Simulation summary

| crystal | system | functional | remark | result |
|---|---|---|---|---|
| Si(111), with one H on each top Si atom | etch step (*Si)3Si(OCH3) + HCl(g) → (*Si)2SiCl(OCH3) + *SiH (HCl breaking the Si-Si back bond), 1.15 nm² cell | HSE06-D3(BJ)//r2SCAN+rVV10 | r2SCAN+rVV10 missed its lab check on barriers | reaction barrier measured from the adsorbed initial state 1.94 eV; E_TS (relative to separated reactants) 1.57 eV; E_a (reverse) 1.65 eV |
| β-Si3N4(0001) slab capped with 6.0 NH2/nm² and 6.0 NH/nm² | etch step (*N)SiF3 + FNO(g) → *N(NO) + SiF4(g) (FNO breaking the last Si-N back bond; once the site has reacted with 2 HF), simulation box with 1.50 nm² in-plane area | RPBE//r2SCAN+rVV10 | r2SCAN+rVV10 missed its lab check on barriers; a lower path may exist | reaction barrier measured from the adsorbed initial state 0.94 eV; E_TS (relative to separated reactants) 0.85 eV; reverse activation barrier with respect to the adsorbed final state 1.93 eV |
| otherwise clean AlSb(110) | reaction Cl* + H* → HCl(g) (recombinative desorption) at two top atoms that face each other across a trough (Al-Cl and Sb-H), 1.61 nm² cell | r2SCAN+rVV10 | this method missed its lab check on barriers; a lower path may exist; no saddle was found | E_act 1.37 eV |
| germanium (100) surface in the 2×1 reconstruction with one fluorine atom at each end of every dimer | etch step (*Ge)2(*GeF)GeF + H2O(g) + H2O(g) → (*Ge)2(*GeF)Ge(OH) + HF(g) + H2O(g) (H2O replacing F, with a second H2O as the proton's relay), simulation box with 1.28 nm² in-plane area | rev-vdW-DF2//r2SCAN+rVV10 | r2SCAN+rVV10 missed its lab check on barriers | reaction barrier measured from the adsorbed initial state 0.22 eV; E_TS (relative to separated reactants) -1.15 eV; reverse activation barrier with respect to the adsorbed final state 0.07 eV; ΔE_overall (maximum of later-state minus earlier-state energy, incl. desorption) 1.52 eV |
| bare GaN(10-10) | reaction MeOH → OMe* + H* (dissociative adsorption), 0.99 nm² cell | r2SCAN+rVV10 | this method missed its lab check on barriers; no saddle was found; the barrier from the intact adsorbed state is unknown | activation energy relative to the initial point of the path 0.00 eV |
| dehydroxylated α-quartz SiO2(0001) with siloxane bridges | etch step (*O)2SiF2 + HF(g) → (*O)SiF3 + *OH (HF breaking the Si-O back bond; once the site has reacted with 2 HF), simulation box with 1.44 nm² in-plane area | HSE06-D3(BJ)//r2SCAN+rVV10 with a CCSD(T) cluster correction | r2SCAN+rVV10 missed its lab check on barriers | reaction barrier measured from the adsorbed initial state 1.03 eV; E_TS (relative to separated reactants) 0.82 eV; E_a (reverse) 1.06 eV |
| HfSiO4 in the amorphous state | reaction Si-O + NH3 → Si-NH2 + H-O of one molecule with one Si-O bond, attack at the Si of one SiO4 unit, 1.62 Å bond taken as typical, leaving O shared by 2 Si with a bridging angle of 133° | r2SCAN on r2SCAN+rVV10 geometries | barely checked against measurements; a learned potential made the glass; other bonds change too; probably about 0.2 eV too low, to judge by coupled cluster on molecules; the search is unsure in glasses with a metal; includes the molecule's move from another atom, where it may react more easily; a higher saddle may lie on the way; the search may have missed a lower form | barrier height from the molecule's lowest-energy configuration adjacent to the bond 1.53 eV |
| otherwise clean pseudomorphic Si0.5Ge0.5(001)-2×1 on Si (−2.0% in-plane strain) | reaction SiH2* → SiH* + H* (decomposition of an adsorbed fragment; the group's H moves to a surface Si atom that is two bonds from its site) bridging the two atoms of one dimer (Si and Si), slab model with a 2.36 nm² lateral cell | HSE06-D3(BJ)//r2SCAN+rVV10 | r2SCAN+rVV10 missed its lab check on barriers; one random arrangement of the alloy; the path was followed in a higher electronic state | E_act 1.16 eV |
| fluorinated m-HfO2(-111) with 18.3 F/nm² | ligand transfer F* + TiCl4 → Cl* + TiFCl3, which hands Cl to a top Hf atom (originally bonded to 5 F and 3 O; already with 2 Cl in place of as many F; already 2.8 Å from its original site), periodic surface cell, 1.31 nm² in area | RPBE//r2SCAN+rVV10 | r2SCAN+rVV10 missed its lab check on barriers; a higher saddle may lie on the way; a ligand has nearly transferred in the adsorbed state; a lower path may exist; the barrier may be largely the molecule's release from another site; the starting surface has a lower form; the surface is metastable, as it has a lower form | reaction barrier with respect to the adsorbed reactant 1.21 eV |
| fluorinated m-ZrO2(-111) with 18.0 F/nm² | ligand transfer F* + CCl4 → Cl* + CFCl3, which hands Cl to a top Zr atom (originally bonded to 5 F and 3 O), periodic surface cell, 1.33 nm² in area | HSE06-D3(BJ)//r2SCAN+rVV10 | r2SCAN+rVV10 missed its lab check on barriers; the saddle may be that of another motion; the starting site has a lower form; the surface is metastable, as it has a lower form | reaction barrier with respect to the adsorbed reactant 0.95 eV; E_TS relative to the separated reactants 0.42 eV; E_a,reverse relative to an intermediate 0.38 eV |
| H-terminated InN(0001) apart from the reaction site | reaction CH3* + H* → CH4(g) (recombinative desorption) at two neighbouring top atoms (In-CH3 and In-H), H on 3 of every 4 surface atoms, 1.30 nm² slab cell | r2SCAN+rVV10 | this method missed its lab check on barriers | E_act 1.79 eV |
| amorphous GeSe | reaction Ge-Ge + HCl → Ge-Cl + H-Ge of one molecule with one Ge-Ge bond, at the bond with the lowest transition state found | PBE0-D3(BJ) on r2SCAN+rVV10 geometries | barely checked against measurements; a learned potential made the glass; probably about 0.2 eV too low, to judge by coupled cluster on molecules; the molecule may have easier ways to react; the attacked bond doesn't fully break | barrier height from the molecule's lowest-energy configuration adjacent to the bond 0.79 eV |
| clean Si(001)-2×1, strained by +3.0% in its plane | reaction C (second layer) + Si (top layer) → C (top layer) + Si (second layer) (direct exchange between the top two layers; the two bonded atoms swap places directly, with no adatom or vacancy to help), 2.51 nm² cell | RPBE//r2SCAN+rVV10 | not checked against measurements; a bare dimer is flat rather than buckled in some state; a structure isn't fully relaxed; its electronic state is in doubt; on this stretched face a flat dimer may be lower; the path was followed in a higher electronic state; the reference surface relaxed to a lower form; the surface rearranged as it relaxed | E_act 1.42 eV |
| bare (110)-oriented GaP substrate | etch step *GaBr2 + Br2(g) → *GaBr2-Br + Br (on 1 P), where Br is shared with Ga (Br2 splitting its Br-Br bond; once the site has reacted with 2 Br2), simulation box with 1.25 nm² in-plane area | rev-vdW-DF2//r2SCAN+rVV10 | not checked against measurements; a barrierless path may exist; a higher saddle may lie on the way; a lower path may exist; the molecule first splits at other atoms; the saddle covers only a later part of the step | barrier height above the first point on the reaction path 0.19 eV; E_TS (relative to separated reactants) -2.62 eV |
| hydroxylated α-phase Al2O3(0001) at 15.3 bridging OH per nm² | reaction O-H* + (O)2TaCl3* → (O)3TaCl2* + HCl (later ligand exchange; following O-H* + TaCl5 → O-TaCl4* + HCl and then O-H* + O-TaCl4* → (O)2TaCl3* + HCl; the grafted Ta is bonded to two O and one OH of the surface), simulation box cross-sectional area: 1.37 nm2 | RPBE//r2SCAN+rVV10 | r2SCAN+rVV10 missed its lab check on barriers | barrier height ΔE‡ 0.82 eV; E_b,rev from an intermediate state 0.14 eV; effective activation barrier E_eff (maximum height of any state above any preceding state, desorption included) 0.82 eV |
| bare (110)-oriented GaSb substrate | etch step NF3(g) → F (on 1 Ga) + NF2 (on 1 Sb) (NF3 breaking its N-F bond), simulation box with 1.58 nm² in-plane area | HSE06-D3(BJ)//r2SCAN+rVV10 | not checked against measurements | reaction barrier measured from the adsorbed initial state 0.28 eV; E_TS (relative to separated reactants) 0.13 eV; E_a (reverse) 2.09 eV; overall activation energy (maximum energy increase from any state to any subsequent state) 0.28 eV |
| Ge(001)-(2×1), bare except at the reaction site | reaction H* + Br* → HBr(g) (recombinative desorption) at the two atoms of one dimer (Ge-H and Sn-Br), slab model with a 2.56 nm² lateral cell | rev-vdW-DF2//r2SCAN+rVV10 | r2SCAN+rVV10 missed its lab check on barriers; a lower path may exist; other bonds change too; the saddle covers only part of the step; the saddle may be that of another motion | E_act 1.61 eV; barrier for the back reaction out of an intermediate 1.64 eV; ΔE‡_overall, largest rise from any state to a subsequent one, desorption step included 1.64 eV |
| amorphous LaAlO3 | reaction Al-O + H2 → Al-H + H-O of one molecule with one Al-O bond, at one 1.81 Å bond picked as typical, with the attacked Al bonded to 5 O, and the leaving O to 2 Al and 1 La at angles of 114° and 125° to the bond | PBE0-D3(BJ) on r2SCAN+rVV10 geometries | barely checked against measurements; a learned potential made the glass; other bonds change too; probably about 0.2 eV too low, to judge by coupled cluster on molecules; the search is unsure in glasses with a metal; includes the molecule's move from another atom, where it may react more easily; the attacked bond doesn't fully break | barrier height from the molecule's lowest-energy configuration adjacent to the bond 1.40 eV |
| sphalerite-type ZnS(110) carrying one H2S per surface Zn atom, one in three dissociated to SH and H | reaction S-H* + ZnEt2 → S-ZnEt* + C2H6 (first ligand exchange), slab model with a 1.22 nm² lateral cell | HSE06-D3(BJ)//r2SCAN+rVV10 | r2SCAN+rVV10 missed its lab check on barriers; the reference surface relaxed to a lower form | activation energy with respect to the adsorbed reactant 0.30 eV; TS energy vs. separated reactants -0.48 eV; E_b,rev referenced to the adsorbed products 2.14 eV; ΔE‡_overall, largest rise from any state to a subsequent one, desorption step included 0.30 eV |
| amorphous SiBCN with 8% H (modelled as Si28B24N54C8H10) | reaction B-N + CH3OH → B-OCH3 + H-N of one molecule with one B-N bond, at one 1.44 Å bond picked as typical, with the attacked B bonded to 2 N and 1 C, and the leaving N to 2 B and 1 Si at angles of 117° and 121° to the bond | r2SCAN+rVV10 | barely checked against measurements; the glass is a bond-switching model; other bonds change too; this glass's gap and easiest reactions may be those of defects; probably about 0.2 eV too low, to judge by coupled cluster on molecules; the attacked bond doesn't fully break | barrier height from the molecule's lowest-energy configuration adjacent to the bond 1.83 eV |
| hydroxylated Y2O3(111) surface of the bixbyite phase, with 3.1 bridging OH per nm² | reaction OH* + N2H4 → NHNH2* + H2O (surface group's replacement), simulation box cross-sectional area: 1.94 nm2 | RPBE//r2SCAN+rVV10 | not checked against measurements; a higher saddle may lie on the way; the saddle covers only part of the step; the saddle may be that of another motion | ΔE‡ relative to the adsorbed reactants 0.93 eV; energy of the transition state with respect to the infinitely separated reactants 0.38 eV; E_b,rev from an intermediate state 0.47 eV; effective activation barrier E_eff (maximum height of any state above any preceding state, desorption included) 1.15 eV |
| LiF(100) | ligand transfer F* + SiBr4 → Br* + SiFBr3, which hands Br to a top Li atom (originally bonded to 5 F), 1.18 nm² cell | ωB97M-V//r2SCAN+rVV10 | r2SCAN+rVV10 missed its lab check on barriers; the saddle may be that of another motion | reaction barrier with respect to the adsorbed reactant 0.90 eV; E_TS relative to the separated reactants 0.46 eV; reverse barrier height referenced to the adsorbed products 1.21 eV; max_(i<j) (E_j − E_i) along the reaction path, including desorption 0.90 eV |
| clean Si0.75Ge0.25(001)-(2×1) strained to Si (−1.0%) | reaction Ga (adatom) + Si (top layer) → Ga (top layer) + Si (adatom) (an adatom's exchange into the top layer), slab model with a 2.36 nm² lateral cell | r2SCAN+rVV10 | not checked against measurements; a bare dimer is flat rather than buckled in some state; one random arrangement of the alloy | E_act 1.45 eV; energy barrier of the reverse step 0.89 eV |
| SnO2 in the amorphous state | reaction Sn-O + CH3OH → Sn-OCH3 + H-O of one molecule with one Sn-O bond, bond with min. E_TS among those tested | PBE0-D3(BJ) on r2SCAN+rVV10 geometries | barely checked against measurements; a learned potential made the glass; probably about 0.2 eV too low, to judge by coupled cluster on molecules; the search is unsure in glasses with a metal; the molecule may have easier ways to react; the attacked bond doesn't fully break; includes the molecule's move from another atom, where it may react more easily | barrier height from the molecule's lowest-energy configuration adjacent to the bond 0.77 eV |